formula  space group  system  theory  remark  result
potassium chromium sulfide KCr5S8  #12  v(S)^{0} (site 2 of 4), supercell size: 28 atoms  DFT-HSE06  not the ground state; doubtful  theoretical largest gap near EF 0.515 eV
SrAg2GeSi  #107  (100) surface, 4.4 Å thick layer  HISS  -  electronic density of states near the Fermi level (within about 0.2 eV) 0.468 states/eV per atom
Sn2GeSi  #187  Li(i)^{0}, supercell size: 32 atoms  r2SCAN+rVV10  -  electronic density of states near the Fermi level (within about 0.4 eV) 0.193 states/eV per atom
Nb-Ir-Pt compound Nb3IrPt2  #123  -  PET-OMat-S (machine-learned potential)  -  ΔEf -0.60 eV/atom
magnesium telluride MgTe2  #58  (010) surface, 7.0 Å thick layer  HISS+SOC  -  theoretical direct band gap 1.708 eV
TaIr  I41/amd  Ti substituting for Ta, 1 in 18  PET-OMAD-S (machine-learned potential)  -  substitution energy -0.57 eV
RuSbAs  P21/c  -  DFT-HSE06  doubtful: it includes the strain energy of another functional's geometry  ΔEf -0.50 eV/atom
francium scandium silver chloride Fr2ScAgCl6  #225  (110) surface, 11.0 Å thick layer  DFT-r2SCAN  -  E_surf 0.24 J/m²
Pd-Al compound Pd2Al  -  (001)-cut slab, thickness ≈ 15 Å, Pt substituted for the outermost Pd  DFT (LDA)  -  work function Φ 5.57 eV
lead telluride PbTe3  #129  (100) surface, 8.9 Å thick layer  DFT-r2SCAN  doubtful: the reference from which the result counts may be unsound  E_surf 0.18 J/m²
Pd6CuAl2  Fmmm  (001) surface, 12.1 Å film  DFT-r2SCAN  -  work function Φ 4.74 eV
gallium aluminum antimonide GaAlSb2  #115  Sn(Ga) (site 1 of 2), 1 out of 6  DFT-HSE06  -  theoretical largest gap near EF 0.818 eV; theoretical gap between the highest occupied and lowest unoccupied levels 0.000 eV
In7P3AsSb3  Cm  neutral P-on-In antisite (site 6 of 7), 42-atom cell  DFT-r2SCAN  -  average nearest-neighbor outward relaxation at the defect site -0.107 Å; maximum host-atom displacement Δr_max 0.180 Å
Pt-Pd-Bi compound PtPd4Bi  #12  (100) surface, 9.3 Å thick layer  rev-vdW-DF2  -  electronic density of states near the Fermi level (within about 0.2 eV) 0.771 states/eV per atom
Sc2GeTe4  C2/m  Pb substituting for Ge, 1 in 5  HISS  -  theoretical largest gap near EF 1.158 eV; theoretical gap between the highest occupied and lowest unoccupied levels 1.158 eV
bismuth thallium fluoride BiTlF6  #148  Sn(Bi), 1 out of 4  DFT-PBEsol  doubtful: it relaxed to a cell whose proportions differ from the given one's by over 8%  total spin magnetic moment of the cell 0.426 Bohr magnetons; highest spin moment of any atom 0.052 Bohr magnetons